Computed values

ordered Ba$_{0.5}$Ca$_{0.5}$Cd$_2$Sb$_2$ (P2/m, monoclinic)
functional: DFT (PBE)
shortest distance from Ca to its first shell of neighbours: 3.299 Å
longest distance from Ca to its first shell of neighbours: 3.415 Å

CaCd$_4$Sb$_4$Ti (P2/m, monoclinic)
functional: DFT (PBEsol)
shortest distance from Ca to its first shell of neighbours: 3.150 Å
longest distance from Ca to its first shell of neighbours: 3.799 Å

Ag$_3$Ca$_2$Ga$_3$ (Pm, monoclinic)
functional: DFT (PBE)
shortest distance from Ca to its first shell of neighbours: 3.155 Å
longest distance from Ca to its first shell of neighbours: 3.922 Å

Br$_4$CaCd (P2/m, monoclinic)
functional: PBE+D3(BJ)
shortest distance from Ca to its first shell of neighbours: 2.878 Å
longest distance from Ca to its first shell of neighbours: 2.892 Å